Simulation summary

With rev-vdW-DF2, we obtain for cyclo[CCHCHCHCHCH] adsorbed on Al-terminated RuAl(100) precovered with 7.4 Al per nm² (1.07 nm² cell) a smallest bond length between C of the adsorbate and Al of the surface of 2.00 Å and a longest C–C bond in the adsorbed species of 1.41 Å.
Calculations on adsorbed CN on Al/Ni-terminated NiAl(110) with rev-vdW-DF2 yield a smallest bond length between C of the adsorbate and Al of the surface of 1.99 Å, a smallest bond length between C of the adsorbate and Ni of the surface of 2.08 Å, a smallest bond length between N of the adsorbate and Al of the surface of 1.97 Å, a smallest bond length between N of the adsorbate and Ni of the surface of 2.24 Å and a d(C–N) in the adsorbate of 1.24 Å.
Calculations on surface-bound Si(CH₃)₂(CHCH₂) on aluminum-terminated θ-CuAl₂(001) with rev-vdW-DF2 yield a smallest bond length between C of the adsorbate and Al of the surface of 2.02 Å, a smallest bond length between Si of the adsorbate and Al of the surface of 2.47 Å, a d(C–C) in the adsorbate of 1.54 Å and a d_max(C-Si) within the adsorbate of 1.90 Å.
With rev-vdW-DF2, we obtain for CHOH adsorbed on Al-terminated γ-TiAl(110) (remark: some starts fell apart, so it may be short-lived) a smallest bond length between C of the adsorbate and Al of the surface of 2.13 Å, a smallest bond length between C of the adsorbate and Ti of the surface of 2.17 Å, a smallest bond length between H of the adsorbate and Ti of the surface of 1.93 Å, a smallest bond length between O of the adsorbate and Al of the surface of 2.02 Å, a d(C–H) in the adsorbate of 1.16 Å and a d(C–O) in the adsorbate of 1.55 Å.
Calculations on cyclo[CCCHCHCHCH] adsorbate on the Al-terminated (110) surface of Al₃Ti with rev-vdW-DF2 yield a smallest bond length between C of the adsorbate and Al of the surface of 1.98 Å and a longest C–C bond in the adsorbed species of 1.43 Å.
With rev-vdW-DF2, we obtain for adsorbed CH₂CHCHC on Al/Sc-terminated Al₃Sc(111) a smallest bond length between C of the adsorbate and Al of the surface of 1.98 Å, a smallest bond length between C of the adsorbate and Sc of the surface of 2.29 Å, a longest C–C bond in the adsorbed species of 1.47 Å and a d_max(C-H) within the adsorbate of 1.11 Å.